First-principles data

| crystal | system | theory | remark | reactant adsorption energy (negative if bound) [eV] | ΔE_rxn from the separated reactants to the separated products [eV] | reaction energy from separated reactants to adsorbed products, before desorption [eV] | E_des (product) [eV] |
|---|---|---|---|---|---|---|---|
| Si(100)-(2×1), with one H on each dimer atom | reaction Si-H* + HfCp(NMe2)3 → Si-NMe2* + HfH(C5H5)(NMe2)2 (ligand's swap with surface hydrogen), 1.18 nm² cell | RPBE//r²SCAN+rVV10 | not checked against measurements | 0.53 | 0.57 | 1.23 | -0.66 |
| hydroxylated α-cristobalite SiO2(101) with 4.9 single silanols per nm² | reaction O-MoCl4* + SiH4 → O-MoHCl3* + SiH3Cl (ligand swap with a co-reactant; following O-H* + MoCl5 → O-MoCl4* + HCl; the grafted Mo is bonded to one O of the surface), 1.63 nm² slab cell | rev-vdW-DF2//r²SCAN+rVV10 | not checked against measurements | -0.11 | 0.20 | -0.21 | 0.41 |